Q: What does ωB97X-D3(BJ) give for the transition state for the gas-phase ligand-exchange reaction TaI5 + GeH4 → TaHI4 + GeH3I (on the singlet potential energy surface)?
A: The breaking Ta–I bond length is 2.85 Å, the Ta-I Mayer bond order (breaking bond) is 0.71, the breaking Ge–H bond length is 1.81 Å, the Ge-H Mayer bond order (breaking bond) is 0.30, the interatomic distance R(Ta-H) of the incipient bond is 1.81 Å and the Mayer bond order of the forming Ta-H bond is 0.55.

Task: estimate the ωB97X-D3(BJ) result for the transition state of the gas-phase silylation TaI5 + SiHCl3 → Ta(SiCl3)I4 + HI (singlet path).
Answer: breaking Ta–I bond length 3.40 Å, Ta-I Mayer bond order (breaking bond) 0.37, breaking H–Si bond length 1.99 Å, H-Si Mayer bond order (breaking bond) 0.11, interatomic distance R(Ta-Si) of the incipient bond 2.69 Å and Mayer bond order of the forming Ta-Si bond 0.78